ωB97M-V without VV10//ωB97X-D3(BJ) predicts that gaseous AuCl2 (name: gold dichloride) (remark: not checked against measurements) has an orientationally averaged static electronic polarizability of 13.6 Å^3.

ωB97M-V without VV10//ωB97X-D3(BJ) predicts that gaseous Mo(CO)3(CNMe) (name: tricarbonyl(methyl isocyanide)molybdenum) (remark: not checked against measurements) has an orientationally averaged static electronic polarizability of 19.8 Å^3.

ωB97M-V without VV10//ωB97X-D3(BJ) gives gaseous B(OH)2 (name: dihydroxoboron) (remark: not checked against measurements) an orientationally averaged static electronic polarizability of 4.42 Å^3.

ωB97M-V without VV10//ωB97X-D3(BJ) predicts that gaseous GeMeI3 (name: triiodo(methyl)germane) (remark: not checked against measurements) has an orientationally averaged static electronic polarizability of 22.4 Å^3.

ωB97M-V without VV10//ωB97X-D3(BJ) gives gaseous CClBr2 (name: dibromochloromethyl radical) (remark: not checked against measurements) an orientationally averaged static electronic polarizability of 10.6 Å^3.

ωB97M-V without VV10//ωB97X-D3(BJ) gives gaseous Zr(NEtMe)3 (name: tris(ethylmethylamido)zirconium) (remark: not checked against measurements) an orientationally averaged static electronic polarizability of 29.6 Å^3.

ωB97M-V without VV10//ωB97X-D3(BJ) gives gaseous LuI3 (name: lutetium triiodide) (remark: not checked against measurements) an orientationally averaged static electronic polarizability of 21.3 Å^3.

ωB97M-V without VV10//ωB97X-D3(BJ) predicts that gaseous SiH3(NiPr2) (name: (diisopropylamino)silane (DIPAS)) (remark: not checked against measurements) has an orientationally averaged static electronic polarizability of 16.4 Å^3.